[TM] CoRh7 in Fm-3m (remark: not the ground state): calculated band gap = 0.00 eV